{"formula": "amorphous InGaO_x (In/Ga = 1/1)", "case": "O atom (bonded to 1 In and 2 Ga; 2.38 Å from the defect) at interstitial H (charge -1; as H on metal; nearest metals Ga at 1.8 Å, In at 1.9 Å, In at 3.0 Å, In at 3.6 Å and In at 3.7 Å)", "xc": "HSE06 on r2SCAN geometries", "remark": "such values missed their lab check; a learned potential made the glass; usually not the lowest form at this charge; includes a lasting rearrangement of the glass", "¹⁷O quadrupolar coupling constant C_Q [MHz]": 6.74}
{"formula": "a-Ga2O3", "case": "O atom (bonded to 3 Ga; 3.05 Å from the defect) at interstitial H (charge -1; as H on metal; nearest metals Ga at 1.6 Å, Ga at 1.8 Å, Ga at 2.8 Å, Ga at 2.9 Å and Ga at 3.0 Å)", "xc": "r2SCAN meta-GGA", "remark": "such values missed their lab check; a learned potential made the glass; usually not the lowest form at this charge", "¹⁷O quadrupolar coupling constant C_Q [MHz]": 5.70, "asymmetry parameter of the nuclear quadrupole interaction": 0.64}